Computed values

With HSE, we obtain for the As_{Se} defect in orthorhombic germanium selenide a nearest-neighbor As-Ge distance (charge state 0) of 2.49 Å, an off-center distance of the As dopant, charge state 0 of 0.13 Å, a nearest-neighbor As-Ge distance (charge state -1) of 2.48 Å and an off-center distance of the As dopant, charge state -1 of 0.19 Å.
With DD-RSH-CAM, we obtain for As on S's site in Ge4Se3S (P-1) (an ordered alloy) a nearest-neighbor As-Ge distance (charge state 0) of 2.52 Å, an off-center distance of the As dopant, charge state 0 of 0.28 Å, a nearest-neighbor As-Ge distance (charge state -1) of 2.53 Å and an off-center distance of the As dopant, charge state -1 of 0.18 Å.
Calculations on the As_{O} defect in alpha-quartz germania (P3_121, No. 152) with r²SCAN yield a nearest-neighbor As-Ge distance (charge state 0) of 2.30 Å, an off-center distance of the As dopant, charge state 0 of 0.84 Å, a nearest-neighbor As-Ge distance (charge state -1) of 2.27 Å and an off-center distance of the As dopant, charge state -1 of 0.92 Å.